Calculated properties

At the PBE level, InAl2N3 in Cmc21, orthorhombic ((001) plane strained biaxially by -1.5%) shows a lattice constant a of 9.686 Å, a lattice constant b of 5.571 Å, a lattice constant c of 5.295 Å, a density of 4.901 g/cm³, a mean distance to the nearest neighbour of 1.933 Å and a shortest distance from N to its first shell of neighbours of 1.886 Å.

According to PBE, ordered Hf0.4Zr0.6O2 in I4/mmm, tetragonal has a lattice constant a of 3.606 Å, a lattice constant c of 25.50 Å, a density of 7.919 g/cm³, a mean distance to the nearest neighbour of 2.205 Å, a shortest distance from O to its first shell of neighbours of 2.201 Å and a longest distance from O to its first shell of neighbours of 2.214 Å.

According to PBE, TiVWGe6 in P2 (+1.2% uniaxial strain along [010]) has a lattice constant a of 4.871 Å, a lattice constant b of 6.781 Å, a lattice constant c of 4.881 Å, a density of 8.533 g/cm³, a mean distance to the nearest neighbour of 2.650 Å and a shortest distance from Ti to its first shell of neighbours of 2.676 Å.

According to PBE, ScZr3Si4 in Imm2 (+3% biaxial strain in the (001) plane) has a lattice constant a of 3.915 Å, a lattice constant b of 7.726 Å, a lattice constant c of 9.834 Å, a density of 4.811 g/cm³, a mean distance to the nearest neighbour of 2.620 Å and a shortest distance from Sc to its first shell of neighbours of 2.728 Å.